Calculated properties

InGaSe3 in R3m by r2SCAN+rVV10 → volume per atom 25.5 A^3/atom
La2Ru3Ge3(001) in P4/nmm by r2SCAN → vacuum work function 1.99 eV